DFT results

Calculations on the recoil ejection of Br from the surface of HBr-modified a-InGaZnO$_{4}$ (6.0 HBr per nm² added to the bare surface) (kick along the outward normal to the Br atom, which has 1 Br-Zn bond to the surface and is outermost, 1.16 nm² cell at 0 K) with r2SCAN molecular dynamics (remark: not checked against measurements; a learned potential made the glass) yield an outward kinetic energy left to the Br once it has escaped (estimated after a recoil of 4.982 eV) of 0.13 eV and an outward kinetic energy left to the Br once it has escaped (estimated after a recoil of 5.901 eV) of 1.28 eV.